{"formula": "4H-SiC", "case": "Si-site vacancy paired with the F interstitial, 4H polytype, charge 0, spin 3/2, on the hexagonal site of Si, about Cs symmetry, nucleus: C with 4 Si at 1.87 to 1.89 Å, 2.86 Å from the atom with the most spin, mean of 2 alike", "xc": "HSE06", "remark": "a state with opposed spins is lower; not HSE06's ground state", "isotropic ¹³C hyperfine coupling a [MHz]": 7.79, "axial ¹³C hyperfine coupling b (A∥ = a + 2b) [MHz]": 1.49, "net spin on the atom (in its Voronoi cell) [electrons]": 0.041, "net s spin on the atom (in its PAW sphere) [electrons]": 0.004, "net p spin on the atom (in its PAW sphere) [electrons]": 0.021}